DFT results

crystal; system; theory; remark; infrared intensity per cell for polarization perpendicular to the surface [km/mol]
α-cristobalite SiO₂(101) surface with 4.9 single silanol groups per nm²; "band of the O-H stretch of weakly hydrogen-bonded OH bonded to Si (the higher in wavenumber of 2 such; 2 modes per cell) at the reacting site before the step O-SiMe3* + BCl3 → O-BCl2* + SiMe3Cl (earlier: SiMe3(NMe2) binds at O-H and loses NMe2 as HNMe2), 1.6 nm² cell"; r2SCAN+rVV10; not checked against measurements; 1.6
silicon (001) (clean, 2x1 reconstruction); band of the bend of SiH bonded to Ge and two Si (2 modes per cell) at the reacting site after the step SiH3CH3(g) → SiH2CH3* + H* (at the two atoms of one dimer (bare Si and bare Ge)), 2.4 nm² cell; r2SCAN+rVV10; "not checked against measurements; the product may have lower forms"; 0.4
β-Si3N4(0001) with 6.0 Cl and 6.0 NH per nm²; "band of the antisymmetric Si-N stretch of NH bonded to two Si (mixed with the bend of NH bonded to two Si; 9 modes per cell), 1.5 nm² cell"; DFT (PBEsol); not checked against measurements; 8.6
bare Ru(0001); band of the rock of NH2 bonded to two Ru (one mode per cell) at the reacting site before the step NH2* → NH* + H* (earlier: NH2 is adsorbed alone), 1.0 nm² cell; rev-vdW-DF2; not checked against measurements; 0.0
amorphous InGaZnO4 with 6.9 OH per nm²; band of the bend of OH bonded to Ga (one mode per cell) at the reacting site after the step O-SiH2(NHtBu)* + H2O → O-SiH2(OH)* + tBuNH2 (earlier: SiH2(NHtBu)2 binds at O-H and loses NHtBu as tBuNH2), 1.2 nm² cell; DFT (PBEsol); "not checked against measurements; one small patch, and a learned potential made the glass; the product may have lower forms"; 8.4